Computed values

At the r2SCAN+rVV10 level, an m-Hf0.5Zr0.5O2 (001) slab in vacuum (P21/c, 6 cation layers) (Hf and Zr alternating from plane to plane, clean and uncapped) (remark: not checked against measurements) shows a surface stress along the cell's 5.11 Å edge (positive if tensile) of 2.92 N/m, a surface stress perpendicular to the cell's 5.11 Å edge (positive if tensile) of 4.26 N/m and a magnitude of the shear surface stress along the cell's 5.11 Å edge of 5.48 N/m.